formula & symmetry & theory & result \\
\hline
CaPu4O12 & C2/m & r²SCAN+U & E above hull 177 meV/atom; density ρ 7.30 g/cm^3 \\
francium rubidium ruthenium fluoride Fr$_2$RbRuF$_6$ & #225 & r²SCAN & E above hull 0.0 meV/atom; density ρ 6.04 g/cm^3; formation energy E$_f$ calculated with spin–orbit coupling (SOC) -2.609 eV/atom \\